According to r2SCAN+rVV10//rev-vdW-DF2, a (10-10)-oriented Pd2Si surface in P-62m (outer planes as cut: Si/Pd/Pd2Si/Pd at depths of 0.0/0.4/1.9/3.4 Å) (remark: not checked against measurements) has a work function of 4.68 eV. Experiment gives Pd2Si (P-62m) a work function of 5.1 eV (approximate mid-value of reported values).
At the binary-encounter-Bethe (BEB) theory on Hartree-Fock orbitals with an ωB97M-V threshold level, gaseous SnCl2 (name: tin dichloride) (remark: not checked against measurements) shows a total electron-impact ionization cross section at 12 eV of 0.327 Å², a total electron-impact ionization cross section at 15 eV of 1.86 Å², a total electron-impact ionization cross section at 20 eV of 4.59 Å², a total electron-impact ionization cross section at 30 eV of 7.83 Å², a total electron-impact ionization cross section at 50 eV of 10.1 Å² and a total electron-impact ionization cross section at 70 eV of 10.2 Å².
At the ωB97X-D3(BJ) level, the reactant complex of the gas-phase reaction Si(CH3)3(N(CH3)2) + cyclo[OSiH2OSiH2OSiH2OSiH2] → Si(CH3)3(OSiH2OSiH2OSiH2OSiH2N(CH3)2) (singlet; second reactant: a molecular model of a siloxane ring of four Si; surface modeled: silica) shows a Si-N distance (bond that the reaction breaks) of 1.80 Å, a Si-N Mayer bond order (bond that the reaction breaks) of 0.85, a Si-O distance (bond that the reaction breaks) of 1.66 Å, a Si-O Mayer bond order (bond that the reaction breaks) of 0.99, a Si-O distance (bond that the reaction forms) of 3.10 Å and a Si-O Mayer bond order (bond that the reaction forms) of 0.00.
At the DFT (r2SCAN) level, interstitial tantalum in monoclinic HfO2 in P21/c shows a distance from the Ta atom to its nearest neighbour, O (charge +5) of 1.91 Å, a distance from the Ta atom to its nearest neighbour, O (charge +4) of 1.97 Å, a distance from the Ta atom to its nearest neighbour, O (charge +2) of 2.09 Å, a distance from the Ta atom to its nearest neighbour, O (charge +1) of 2.09 Å, a distance from the Ta atom to its nearest neighbour, O (charge 0) of 2.08 Å and a distance from the Ta atom to its nearest neighbour, O (charge -1) of 2.10 Å.